Computed values

Task: estimate the PBEsol result for the α-PbO₂ form of TiO₂ co-doped on the Ti sublattice with 2 Sc and 1 Mo per 16 formula units (lowest arrangement found, stress-free) (remark: the same calculation in r2SCAN+rVV10 missed its lab check; the rutile cell can't hold a distortion that may lower it; these methods wrongly put other TiO2 phases below rutile; the α-PbO2-type cell's phonons weren't tested).
Answer: energy relative to the rutile phase -31.6 meV per formula unit

Q: What does HSE06 on r2SCAN+rVV10 geometries give for α-PbO2-type TiO2 with 1 Sc for Ti and 1 V for Ti in 16 formula units (lowest arrangement found, stress-free) (remark: the same calculation in r2SCAN+rVV10 missed its lab check; these methods wrongly put other TiO2 phases below rutile; the α-PbO2-type cell's phonons weren't tested)?
A: The energy relative to the rutile phase is -12.2 meV per formula unit.

Task: estimate the PBEsol result for Sb/N co-substituted anatase TiO₂ with 1 Sb on the Ti sublattice and 1 N on the O sublattice per 16 f.u. (lowest arrangement found, stress-free) (remark: the same calculation in r2SCAN+rVV10 missed its lab check; these methods wrongly put other TiO2 phases below rutile).
Answer: energy relative to the rutile phase -47.4 meV per formula unit

Q: What does LDA give for α-PbO₂-phase TiO₂ with 2 Al on the Ti sublattice and 2 Cl on the O sublattice per 8-f.u. supercell (lowest arrangement found, stress-free) (remark: the same calculation in r2SCAN+rVV10 missed its lab check; the α-PbO2-type cell is partly reconstructed; these methods wrongly put other TiO2 phases below rutile; the α-PbO2-type cell's phonons weren't tested)?
A: The energy relative to the rutile phase is 34.6 meV per formula unit.

Q: What does LDA give for Sc/Cl co-substituted anatase TiO₂ with 1 Sc on the Ti sublattice and 1 Cl on the O sublattice per 16 f.u. (lowest arrangement found, stress-free) (remark: the same calculation in r2SCAN+rVV10 missed its lab check; the rutile cell can't hold a distortion that may lower it; these methods wrongly put other TiO2 phases below rutile)?
A: The energy relative to the rutile phase is -4.7 meV per formula unit.

Q: What does HSE06 on r2SCAN+rVV10 geometries give for the α-PbO₂ form of TiO₂ co-doped on the Ti sublattice with 1 Pb and 2 Ta per 16 formula units (lowest arrangement found, stress-free) (remark: the same calculation in r2SCAN+rVV10 missed its lab check; the rutile cell can't hold a distortion that may lower it; the α-PbO2-type cell is partly reconstructed; these methods wrongly put other TiO2 phases below rutile; the α-PbO2-type cell's phonons weren't tested)?
A: The energy relative to the rutile phase is -40.5 meV per formula unit.

Task: estimate the r2SCAN+rVV10 result for V-doped anatase TiO₂ (4 V on Ti sites and 1 Ti vacancy per 16 formula units) (lowest arrangement found, stress-free) (remark: this method missed its lab check; these methods wrongly put other TiO2 phases below rutile).
Answer: energy relative to the rutile phase -17.0 meV per formula unit

Q: What does LDA give for α-PbO2-type TiO2 with 1 Pb for Ti and 2 F for O in 16 formula units (lowest arrangement found, stress-free) (remark: the same calculation in r2SCAN+rVV10 missed its lab check; the rutile cell can't hold a distortion that may lower it; the α-PbO2-type cell is partly reconstructed; these methods wrongly put other TiO2 phases below rutile; the α-PbO2-type cell's phonons weren't tested)?
A: The energy relative to the rutile phase is -35.3 meV per formula unit.